Q: What does SOGGA give for the (100) surface of tetragonal yttrium aluminum oxide (Y$_4$Al$_2$O) (I4/mmm) (6.8 Å slab) (remark: doubtful: it includes the strain energy of another functional's geometry)?
A: The surface energy is 1.22 J/m2.

Task: estimate the BEEF-vdW result for the (001) surface of NiCu2Sn4 (C2/m) (15.4 Å film) (remark: doubtful: it includes the strain energy of another functional's geometry).
Answer: surface energy 0.61 J/m2

Q: What does SCAN+rVV10 give for the (100) face of Rb2AgNbSe4 (Fddd) (6.0 Å thick film) (remark: doubtful: it includes the strain energy of another functional's geometry)?
A: The surface energy is 0.94 J/m2.

Task: estimate the r²SCAN+SOC result for orthorhombic La$_3$As$_2$S (010) (Immm) (9.0 Å slab).
Answer: surface energy 0.66 J/m2

Q: What does PET-OMAD-S (machine-learned potential) give for tetragonal ordered HgS$_{0.5}$Se$_{0.5}$ (110) (I$\bar{4}$2d) (10.6 Å slab)?
A: The surface energy is 0.20 J/m2.

Task: estimate the DFT (PBEsol) result for the (110) surface of cubic magnesium gold antimonide (MgAuSb) (F$\bar{4}$3m) (11.4 Å slab).
Answer: surface energy 0.72 J/m2

Task: estimate the optB86b-vdW result for cubic intermetallic YRhPdZn (110) (F$\bar{4}$3m) (6.8 Å slab) (remark: doubtful: it includes the strain energy of another functional's geometry).
Answer: surface energy 1.38 J/m2

Q: What does MEAM (force field) give for rhombohedral intermetallic PtNi$_3$ (11$\bar{2}$0) (R$\bar{3}$m) (6.5 Å slab)?
A: The surface energy is 1.92 J/m2.

Q: What does DFT-LDA give for the (11$\bar{2}$0) surface of trigonal calcium scandium copper germanide (CaScCu$_2$Ge$_2$) (P$\bar{3}$m1) (6.3 Å slab) (remark: doubtful: it includes the strain energy of another functional's geometry)?
A: The surface energy is 1.56 J/m2.

Task: estimate the HSE06 hybrid DFT result for the (11$\bar{2}$0) surface of monoclinic mercury phosphide (HgP$_2$) (Cm) (8.3 Å slab) (remark: doubtful: it includes the strain energy of another functional's geometry).
Answer: surface energy 0.53 J/m2

Q: What does HSE06 hybrid DFT give for alpha-UNa$_2$O$_4$ (100) (8.5 Å slab)?
A: The surface energy is 0.53 J/m2.

Q: What does DFT (PBEsol) give for monoclinic Fe$_2$Tb$_2$CSi$_2$ (010) (C2/m) (5.8 Å slab)?
A: The surface energy is 2.44 J/m2.